[r2SCAN+rVV10] 5-atom tungsten nucleus on the clean IrO₂(110) surface, lowest form found, unreacted with the surface (remark: this method missed its lab check; may include a change of the surface itself; a larger cell may hold a lower, longer shape; rests on an intact structure that is metastable against reacting with the surface; the thin slab distorts): dissociation energy for loss of one atom as an isolated adatom = 0.69 eV
[r2SCAN+rVV10] a 5-atom Rh cluster on α-cristobalite SiO2(101) with 4.9 NH2 per nm², lowest form found, unreacted with the surface (remark: this method missed its lab check; may include a change of the surface itself; rests on an intact structure that is metastable against reacting with the surface; the surface is metastable, as it has a lower form): dissociation energy for loss of one atom as an isolated adatom = 1.57 eV